| formula | symmetry | case | method | remark | result |
|---|---|---|---|---|---|
| amorphous InGaZnO4 of low density (5.53 g/cm³) | - | Zn atom (bonded to 4 O; 2.96 Å from the defect) at interstitial H (charge +1; as a hydroxyl; nearest metals Zn at 2.5 Å, Ga at 2.7 Å, In at 2.8 Å, Zn at 2.9 Å and Zn at 3.0 Å) | DFT-r2SCAN | such values missed their lab check; a learned potential made the glass | ⁶⁷Zn quadrupolar coupling constant C_Q -24.2 MHz; asymmetry parameter η of the electric field gradient tensor 0.31 |
| t-phase HfO$_2$ (space group P42/nmc) with 12.5 cation% In and 12.5 cation% Nb | - | stress-free, one quasi-random Hf24In4Nb4O64 cell | r2SCAN+rVV10 | the tetragonal cell is distorted, and is tetragonal only on average | average Bader charge of In 2.03 e; average Bader charge of Hf 2.74 e; average Bader charge of Nb 2.86 e; average Bader charge of O -1.33 e |
| α-Ta$_3$Ge | - | r2SCAN structure | LAK | - | resistivity–mean free path product for transport along a, constant-λ approximation 31.4 ×10⁻¹⁶ Ω m²; ρλ along the c axis at constant λ 39.2 ×10⁻¹⁶ Ω m²; ρλ (constant λ, from direction-averaged σ) 33.6 ×10⁻¹⁶ Ω m² |
| substitutional Ag at the Mo site 1.1 Å below the Si-terminated (112) surface of tetragonal MoSi$_2$ | - | - | RPBE on rescaled rev-vdW-DF2 geometries | the same calculation in rev-vdW-DF2 missed its lab check on pure metals; metastable, as a structure with a displaced host atom lies lower | Ag-for-Mo substitution energy vs. solid silver and molybdenum 2.90 eV; energy of segregation from the corresponding site 5.0 Å deep to this site (negative if favorable) -0.83 eV |
| a-In–Ga–Zn–O with cation ratio In:Ga:Zn = 2:1:2 | - | O atom (bonded to 3 In and 1 Zn; 3.11 Å from the defect) at an O vacancy (charge 0; the missing O was bonded to 3 In; nearest metals In at 1.8 Å, In at 1.9 Å, In at 2.5 Å, In at 3.2 Å and Zn at 3.5 Å) | HSE06 on r2SCAN geometries | such values missed their lab check; a learned potential made the glass | ¹⁷O quadrupole coupling constant (C_Q) 1.87 MHz |
| a-HfO$_2$ on monolayer MoS$_2$ | - | O atom (bonded to 5 Hf at 2.13 to 2.79 Å; 2.3 Å from the defect's centre; 6.1 Å into the amorphous HfO2 from the interface) at an O vacancy (charge +2; 6.1 Å into the amorphous HfO2 from the interface) in a stack | HSE06 ΔSCF on HSE06+D3(BJ) geometries | atoms' shifts narrowly missed their lab check; one small model of the interface; includes a wider rearrangement of the stack | E$_B$(O 1s, with defect) − E$_B$(O 1s, same atom without defect) 0.48 eV |
| exchange reaction InCl$_3$(g) + SiH$_2$Cl$_2$(g) → InHCl$_2$(g) + SiHCl$_3$(g) | - | - | PW6B95-D3(BJ)//ωB97X-D3(BJ) | not checked against measurements | Δ$_r$H(298 K) -4.8 kJ/mol |
| Al$_3$Cu$_2$ | P$\bar{3}$m1 | Al_Cu–V_Cu defect complex | DFT-PBEsol | not checked against measurements | E$_b$ for Cu vacancy and Al on Cu's site (energy released on pairing) 0.19 eV |